DFT results

MgMo6Te6 (C2/m); r2SCAN+rVV10; stiffness coefficient c11 42.3 GPa; stiffness coefficient c12 12.9 GPa; stiffness coefficient c13 16.0 GPa; stiffness coefficient c22 209 GPa; stiffness coefficient c23 20.5 GPa; stiffness coefficient c33 67.8 GPa
Mg2TaVO6 (P21/m); r2SCAN+U; volume 10.3 Å^3/atom
Mn2ThO6 (C2/m); r2SCAN+U; total magnetic moment per atom 0.00 μ_B/atom
KLiZrS3 (P21/m); r2SCAN meta-GGA; hull distance 11 meV/atom; E_coh per atom 4.56 eV per atom; volumetric mass density 2.78 g/cm3